Computed values

ordered Mg0.25Cd0.25Zn0.5Te (Cm) by PBE+D3(BJ) => me* 0.09 mₑ
ordered Sn0.25Si0.25Ge0.5O2 (P2) by PBE+D3 => me* 0.22 mₑ
GaInZnTe4 (I-4) by r2SCAN+rVV10 (remark: doubtful) => me* 0.13 mₑ
AlScGaInO6 (R3) by DFT (LDA) => me* 0.35 mₑ